DFT results

## Ir3PtCu2 (P4mm, no. 99)
DFT-PBEsol results
V/N: 13 Å³ per atom

## TaAsS (Immm, no. 71)
r²SCAN+SOC results
remark: doubtful: it includes the strain energy of another functional's geometry
ΔE_f: -0.7 eV/atom

## gadolinium vanadate (GdVO4) (I4_1/amd, no. 141), under uniaxial strain of -0.8% in the [001] direction
DFT-PBEsol results
avg. transverse strain ε_T: 0.249 %

## SrGeH6 (R-3m, no. 166)
DFT-PBEsol results
C33: 150.5 GPa
C44: 9.57 GPa
Hill-averaged Poisson ratio: 0.280
longitudinal sound velocity v_l (polycrystalline): 4.619 km s⁻¹
polycrystalline transverse sound velocity: 2.553 km s⁻¹
θ_D^el: 393.0 K

## Ga7NP6 (I-4m2, no. 119)
PET-MAD-S 1.6+D3(BJ) (machine-learned potential) results
ΔE_f: -0.5 eV/atom

## CsKI2O6 (Pm)
DFT (r2SCAN) results
V/N: 19 Å³ per atom

## Mo3Cr2 (P4/mmm, no. 123)
PET-OMat-S (machine-learned potential) results
V/N: 14 Å³ per atom

## MnFe8Pt2Pd (Amm2, no. 38), under +4.5% shear between [001] and [010]
MACE-MPA-0 (machine-learned potential) results
remark: not the ground state
E(ε) − E(0): 1.410 meV/atom
shear stress: 0.836 GPa

## GaPd6Te (P4/mmm, no. 123)
DFT (LDA) results
theoretical E_g: 0.0 eV

## 4H-silicon carbide
BLYP results
theoretical E_g: 2.5 eV
experimental value: band gap = 3.2 eV (4H, indirect)

## In8Al2N8BiSb (Pm, no. 6)
DFT (r2SCAN) results
V/N: 18 Å³ per atom

## Y2FeAl4Ge2 (I4/mmm)
SevenNet-0 (machine-learned potential) results
V/N: 19 Å³ per atom

## MgCdZn2O4 (R3m)
DFT (r2SCAN) results
theoretical minimum direct band gap: 0.772 eV

## Ti4Mn3Fe (I4/mmm, no. 139), I4/mmm site ordering, fraction of unlike pairs = 50%
mBEEF results
remark: doubtful: it includes the strain energy of another functional's geometry
ΔE_f: -0.2 eV/atom

## La2Pd2ZnCd (P-3m1, no. 164)
DFT (r2SCAN) results
length of lattice vector a: 4.624 Å
c lattice constant: 15.28 Å
mass density: 7.849 g/cc
mean NN distance: 2.864 Å

## B5SbAs4 (R3m, no. 160)
SevenNet-l3i5 (machine-learned potential) results
VRH shear modulus G: 60.44 GPa
VRH Young's modulus: 154.2 GPa
C11: 203.7 GPa
C12: 76.89 GPa
C13: 64.38 GPa
C33: 213.9 GPa